In experiments on BeSe (F-43m), the smallest direct gap is 5.5 eV (zincblende, direct gap at zone centre). zinc-blende BeSe in F-43m was studied in HSE06, where its theoretical minimum direct energy gap equals 5.38 eV.